According to ωB97M-V/SMD//B3LYP-D4, the rupture of the Si–N linkage upon H2PO4⁻ attack on Si(NH2)2(OH)–NHSiH3 (a molecular model of silicon nitride) in aqueous media (3 further explicit waters, etchant at 1 mol/L, associative path) (remark: this method missed its lab check; the vibrations don't confirm a saddle) has a Gibbs energy ΔG of the Si–N bond-breaking transition state TS3 at 25 °C referenced to infinitely separated reactants of 1.6 kJ mol⁻¹.
At the PBE0-D3(BJ)/SMD//B3LYP-D4 level, the aqueous cleavage of the Si-Si bond of SiH2(SiH3)-SiH3 (a cluster model of silicon) by water (helped by ethylenediamine) (3 further explicit waters, etchant at 1 mol/L, associative path) (remark: this method missed its lab check; in ωB97M-V/SMD it lies below a neighboring minimum, so is no barrier from that side) shows a relative Gibbs energy of the third transition state (hydrogen transfer, 25 °C, separated reactants = 0) of 57.5 kJ mol⁻¹.
At the ωB97M-V/C-PCM//B3LYP-D4 level, the aqueous cleavage of the Si-O bond of SiF3-OSi(OH)3 (a cluster model of SiO2) by HF with H3PO4 (3 further explicit waters, etchant at 1 mol/L, its parts already together, associative path) (remark: this method missed its lab check; in ωB97M-V/SMD it lies below a neighboring minimum, so is no barrier from that side) shows a relative Gibbs energy of the third transition state (hydrogen transfer, 25 °C, separated reactants = 0) of 28.4 kJ mol⁻¹ and a fourth transition-state free energy with respect to infinitely separated reactants (hydrogen transfer, 25 °C) of 34.4 kJ mol⁻¹.
At the PBE0-D3(BJ)/SMD//B3LYP-D4 level, aqueous Si-O scission with H2F3⁻ as the etching species (Si(OSiH3)F2-OSiH3 cluster for SiO2) (3 further explicit waters, etchant at 1 mol/L, associative path) (remark: this method missed its lab check; in ωB97M-V/SMD it lies below a neighboring minimum, so is no barrier from that side) shows a relative Gibbs energy of the third transition state (hydrogen transfer, 25 °C, separated reactants = 0) of 10.7 kJ mol⁻¹.